Simulation summary

post-perovskite MgGeO3 (space group Cmcm), -0.5% biaxial strain in the (001) plane / TASK / hole mass (harmonic mean over directions) 1.658 m_e
BaMg3O4 (space group Cmmm) / mBEEF / hole mass (harmonic mean over directions) 1.078 m_e
SrCaZr<sub>3</sub>O<sub>8</sub> (space group Cm, No. 8) / HSE06 hybrid DFT (remark: doubtful) / hole mass (harmonic mean over directions) 2.057 m_e
C<sub>6</sub>H<sub>22</sub>F<sub>4</sub>N<sub>2</sub>Sn (space group P-1, No. 2) / DFT-LDA (remark: doubtful) / hole mass (harmonic mean over directions) 7.045 m_e
ordered Cd<sub>0.75</sub>Hg<sub>0.25</sub>S<sub>0.25</sub>Se<sub>0.75</sub> (space group Pm, No. 6) / r2SCAN meta-GGA / hole mass (harmonic mean over directions) 0.205 m_e / median energy of the optical transitions 4.746 eV
Ga2SSeTe (space group Cc, no. 9), [010], [001] shear strain component = +1.5% / DFT (PBEsol) / hole mass (harmonic mean over directions) 0.438 m_e / median energy of the optical transitions 4.692 eV / energy relative to the unstrained cell 0.369 meV/atom / shear stress 0.301 GPa
CsRbF4 (space group I41/amd) / DFT (PBEsol) (remark: doubtful) / hole mass (harmonic mean over directions) 0.893 m_e
AgBC<sub>4</sub>PN<sub>3</sub> (space group R3m, No. 160), uniaxially strained by -2.4% along [11-20] / r2SCAN+D3(BJ) (remark: doubtful) / hole mass (harmonic mean over directions) 2.185 m_e
silver antimony disulfide (space group Pnma, No. 62), +1% biaxial strain parallel to (010) / DFT (PBEsol) / hole mass (harmonic mean over directions) 1.645 m_e / energy relative to the unstrained cell 0.969 meV/atom / mean in-plane stress, positive in tension 0.724 GPa
BeHg<sub>2</sub>Te<sub>3</sub> (space group Cmc2<sub>1</sub>, No. 36) / r2SCAN meta-GGA / hole mass (harmonic mean over directions) 0.171 m_e / median energy of the optical transitions 3.404 eV
As<sub>2</sub>SSe<sub>2</sub> (space group R-3m, No. 166), uniaxially strained by +1.2% along [11-20] / rev-vdW-DF2 (remark: doubtful: the gap is so narrow that the bands may be inverted) / hole mass (harmonic mean over directions) 0.176 m_e
trilead tetraoxide (space group Pbam, No. 55) / optB88-vdW / hole mass (harmonic mean over directions) 0.547 m_e
ordered In<sub>0.75</sub>Ga<sub>0.25</sub>Se<sub>0.75</sub>S<sub>0.25</sub> (space group Cm, No. 8), -1% biaxial strain parallel to (100) / r2SCAN+D3(BJ) / hole mass (harmonic mean over directions) 0.304 m_e / energy relative to the unstrained cell 1.777 meV/atom / mean in-plane stress, positive in tension -0.996 GPa
Mg<sub>3</sub>Cd<sub>3</sub>S<sub>4</sub>Se<sub>2</sub> (space group P3m1, No. 156), -1.5% biaxial strain parallel to (0001) / GLLB-SC / hole mass (harmonic mean over directions) 0.543 m_e
NbSeBr<sub>2</sub> (space group C2, No. 5) / rev-vdW-DF2 (remark: doubtful) / hole mass (harmonic mean over directions) 5.404 m_e
MgZnS2 (space group Pmc21) / r2SCAN meta-GGA / hole mass (harmonic mean over directions) 0.617 m_e
ZnTa2O6 (space group C2), -2.4% biaxial strain in the (001) plane / DFT (PBEsol) (remark: doubtful) / hole mass (harmonic mean over directions) 2.305 m_e
Pb<sub>3</sub>MoO<sub>6</sub> (space group C2/m, No. 12) / MS2 / hole mass (harmonic mean over directions) 0.542 m_e / median energy of the optical transitions 4.029 eV
Cs<sub>2</sub>InH<sub>5</sub> (space group P4/mmm, No. 123) / DFT-LDA / hole mass (harmonic mean over directions) 0.580 m_e / shear modulus (Hill average) 14.51 GPa / Young's modulus (Hill average) 35.13 GPa / elastic constant C11 40.03 GPa / elastic constant C12 0.14 GPa
Tl<sub>4</sub>WO<sub>5</sub> (space group I4, No. 79) / AM05 (remark: doubtful) / hole mass (harmonic mean over directions) 0.816 m_e
CaSnTi2O6 (space group P4mm) / optB88-vdW (remark: doubtful) / hole mass (harmonic mean over directions) 0.699 m_e
ordered Cd<sub>2</sub>Sn<sub>0.5</sub>Si<sub>0.5</sub>O<sub>4</sub> (space group P2/m, No. 10), under 1.5 GPa / r2SCAN meta-GGA (remark: doubtful) / hole mass (harmonic mean over directions) 5.565 m_e
Hf<sub>2</sub>Ni<sub>2</sub>AlAs (space group I-42d, No. 122), uniaxially strained by +2% along [001] / DFT (PBEsol) / hole mass (harmonic mean over directions) 0.545 m_e / energy relative to the unstrained cell 3.981 meV/atom / uniaxial stress, positive in tension 3.826 GPa
K3Mg2F7 (space group I4/mmm), -3% biaxial strain in the (001) plane / r2SCAN meta-GGA / hole mass (harmonic mean over directions) 3.413 m_e / energy relative to the unstrained cell 13.29 meV/atom / mean in-plane stress, positive in tension -5.067 GPa